A surface Cu atom (bonded to O, and to I of the adsorbate; 0.6 Å below the adsorbate-free surface's top heavy atom; one of 2 alike) beside reacted SiH2I2 (split into H2ISi (on Cu and O) and I (on Cu)) on clean (111) surface of Cu2O (θ = 0.81 nm⁻²) was studied in PBEsol ΔSCF on r2SCAN+rVV10 geometries (remark: its lab check passed, but had no case like this; another termination may be more stable; the surface is metastable, as it has a lower form; includes a rearrangement of the slab; other products may be lower; less sure for a transition metal in a compound), where its core-level Cu 2p3/2 binding-energy shift (relative to the substrate's own line) equals 0.40 eV.
A Cu atom (in CHCuO2; bonded to 2 O and C, and to 2 O of the surface) of the adsorbed product of the step O-Cu(hfac)* + HCOOH → O-Cu(O2CH)* + Hhfac (earlier: Cu(hfac)2 binds at O-H and loses hfac as Hhfac) on α-cristobalite SiO2(101) with 4.9 single silanols per nm² (coverage 0.61 per nm²) was studied in r2SCAN ΔSCF on r2SCAN+rVV10 geometries (remark: not checked against measurements; the product may have lower forms; less sure, as electrons probably drifted into a level that the hole pulls down; about the mean of a spin-split line; less sure for a transition metal in a compound), where its core-level Cu 2p3/2 binding-energy shift (relative to Cu bonded to 2 O and 2 C in gaseous Cu(hfac)(vtms)) equals 0.39 eV and its final-state (screening) part of the Cu 2p3/2 shift (relative to Cu bonded to 2 O and 2 C in gaseous Cu(hfac)(vtms)) equals -1.17 eV.
A Cu atom (in C5H7CuO2; bonded to 2 O, and to 2 W of the surface) of the adsorbed product of the step Cu(acac)2 → Cu(acac)* + acac* on pristine tungsten (110) substrate (θ = 0.88 nm⁻²) was studied in PBEsol ΔSCF on r2SCAN+rVV10 geometries (remark: not checked against measurements; the product may have lower forms; less sure for a transition metal in a compound), where its core-level Cu 2p3/2 binding-energy shift (relative to Cu bonded to 2 O and 2 C in gaseous Cu(hfac)(vtms), after adding the adsorbate-free surface's work function) equals -2.27 eV.